Within harmonic transition-state theory on rev-vdW-DF2, CH3C(CH2)C(CH3)CH2O* + O* → CH3C(CH2)C(CH3)CHO* + OH* on Ru(10-15) (remark: this method missed its lab check on barriers) is found to have a log10 k_fwd (s⁻¹ per site, unit coverages) at 200 °C of -4.6, a log10 k_fwd (s⁻¹ per site, unit coverages) at 300 °C of -1.6, a log10 k_fwd (s⁻¹ per site, unit coverages) at 400 °C of 0.6 and a log10 of the backward rate constant in site⁻¹ s⁻¹ at 300 °C and unit coverages of -5.5.